Simulation summary

r2SCAN+rVV10 predicts that TiI4/hydroxylated anatase TiO2(001), terminal OH density 4.7 nm⁻² (coverage 0.78 per nm², intact) (remark: the real surface's reconstruction is left out) has a deformation energy of the surface of 2.78 eV, a deformation energy of the adsorbate of 3.15 eV, an interaction energy of the deformed adsorbate and surface of -6.78 eV, a nonlocal dispersion term of the adsorption energy of -0.75 eV, a zero-point energy change on adsorption of 0.02 eV and a highest harmonic wavenumber of the adsorbate of 336 cm-1.
r2SCAN+rVV10 gives Zr(NEt2)4 adsorbed on α-cristobalite SiO2(101) with 4.9 single silanols per nm² (coverage 0.61 per nm², intact) (remark: at best metastable, as a reacted form is lower in r2SCAN+rVV10) a deformation energy of the surface of 0.34 eV, a deformation energy of the adsorbate of 0.29 eV, an interaction energy of the deformed adsorbate and surface of -1.82 eV and a nonlocal dispersion term of the adsorption energy of -0.78 eV.
r2SCAN+rVV10 predicts that NH3 adsorbed on TiN(111), with a full layer of NH in the places of the next N (coverage 1.08 per nm², intact) (remark: an idealized termination) has a deformation energy of the surface of 0.03 eV, a deformation energy of the adsorbate of 0.00 eV, an interaction energy of the deformed adsorbate and surface of -0.26 eV, a nonlocal dispersion term of the adsorption energy of -0.11 eV, a zero-point energy change on adsorption of 0.05 eV and a highest harmonic wavenumber of the adsorbate of 3581 cm-1.
r2SCAN+rVV10 gives Hf(NMe2)4 adsorbed on fluorinated monoclinic HfO2(001), with 7.6 bridging F per nm² (coverage 0.95 per nm², intact) (remark: one of several forms of this termination; the surface is metastable, as it has a lower form) a deformation energy of the surface of 1.42 eV, a deformation energy of the adsorbate of 2.59 eV, an interaction energy of the deformed adsorbate and surface of -7.52 eV and a nonlocal dispersion term of the adsorption energy of -1.15 eV.